First-principles data

CoAg6Sn (P31m, trigonal)
functional: r2SCAN meta-GGA
enthalpy of formation: 0.04 eV/atom

Pm3Ag2 (P4/mmm, tetragonal)
functional: r2SCAN meta-GGA
density ρ: 7.89 g/cm3
decomposition energy ΔE_d (compound minus competing phases): 10 meV per atom
density of states at the Fermi energy: 0.88 per eV per atom

NiAs-type magnesium sulfide
functional: derived from diffusion Monte Carlo on cohesion (with LDA's fixed nodes) and from the RPA on formation and cohesion (on r2SCAN's orbitals)
RPA underestimation of the cohesive energy: 0.12 eV/atom

Mn2NiAu (I4/mmm, tetragonal), (100) surface plane
functional: r2SCAN meta-GGA
specific surface energy: 1.38 J/m²

post-aragonite CaCO3 (Pmmn)
functional: HSE06 hybrid DFT
calculated energy band gap: 6.32 eV

manganese orthosilicate (I4/mmm, tetragonal)
functional: r2SCAN meta-GGA
maximum atomic magnetic moment μ_max: 4.06 Bohr magnetons
saturation magnetization: 0.00 T
ferromagnetic stabilization energy relative to the lowest competing magnetic order: -41 meV per magnetic atom
lab value: Mn2SiO4 (tephroite, Pnma): ordered moment 4.33 μB (single crystal, for Mn, 20 K, M2 site, antiferromagnetic component, in applied magnetic field, polarized neutron diffraction)

Cu6GeWS8 (F-43m), (110) surface
functional: r2SCAN meta-GGA
VBM depth below vacuum: 5.04 eV

Ag2HfO3 (C2/m)
functional: r2SCAN meta-GGA
enthalpy of formation: -1.93 eV/atom

Sr4NiRuO8 (Cmmm, orthorhombic)
functional: r2SCAN meta-GGA
cell volume per atom: 13.4 Å³/atom

AlZrMoS5 (P3, trigonal)
functional: r2SCAN+rVV10
enthalpy of formation: -1.29 eV/atom

ScCoPdSn (P4/nmm, tetragonal), (112) surface plane
functional: DFT (PBEsol)
specific surface energy: 1.41 J/m²

Fe3Ru3Ag (Cm, monoclinic)
functional: r2SCAN meta-GGA
remark: the magnetic order is undecided
maximum atomic magnetic moment μ_max: 2.99 Bohr magnetons
saturation magnetization: 1.02 T
absolute DOS spin polarization at E_F: 30 %
ferromagnetic stabilization energy relative to the lowest competing magnetic order: 0.0 meV per magnetic atom

KCaBi (P4/nmm)
functional: r2SCAN+rVV10
magnetic moment per atom: 0.00 μB per atom

brucite-type manganese(II) hydroxide
functional: r2SCAN+U, by a search for non-collinear orders
net magnetic moment (non-collinear calculation): 0.00 μB per formula unit

iron monosilicide (P21/c, monoclinic), (102) surface plane
functional: r2SCAN meta-GGA
specific surface energy: 2.08 J/m²

CuGaAl2O5 (Pmn21)
functional: r2SCAN meta-GGA
density ρ: 4.99 g/cm3
decomposition energy ΔE_d (compound minus competing phases): 60 meV per atom
atomization energy per atom: 5.58 eV/atom

ScGaO2 (P-3, trigonal)
functional: r2SCAN meta-GGA
magnetic moment per atom: 0.00 μB per atom

TaGaC (Ama2, orthorhombic)
functional: r2SCAN meta-GGA
density ρ: 10.47 g/cm3
decomposition energy ΔE_d (compound minus competing phases): 43 meV per atom
atomization energy per atom: 6.55 eV/atom
density of states at the Fermi energy: 0.29 per eV per atom

MoPt2-type CrNi2
functional: DFT (PBEsol)
remark: the magnetic order is undecided
maximum atomic magnetic moment μ_max: 0.74 Bohr magnetons
saturation magnetization: 0.00 T
absolute DOS spin polarization at E_F: 0.00 %
ferromagnetic stabilization energy relative to the lowest competing magnetic order: -3 meV per magnetic atom

Cu3Co2Se4 (P-42m, tetragonal), (221) surface plane
functional: r2SCAN meta-GGA
specific surface energy: 0.46 J/m²

Sc2Ti3Sb2S12 (C2/m, monoclinic)
functional: HSE06+D3
calculated smallest direct band-gap energy E_g,dir: 0.77 eV
density ρ: 3.50 g/cm3
decomposition energy ΔE_d (compound minus competing phases): 65 meV per atom

LaNiCu2 (Pmma, orthorhombic)
functional: r2SCAN+rVV10
magnetic moment per atom: 0.00 μB per atom

half-Heusler YPdSb
functional: the relaxation of a second structure type (r2SCAN)
ΔE_g (DFT, original → ZrBeSi-type structure): -0.29 eV
ΔV/V_0 (original phase → ZrBeSi-type): -3.5 %

Sc2ZrCoPd8 (P4/mmm)
functional: r2SCAN meta-GGA
remark: the magnetic order is undecided
maximum atomic magnetic moment μ_max: 1.82 Bohr magnetons
saturation magnetization: 0.11 T
absolute DOS spin polarization at E_F: 39 %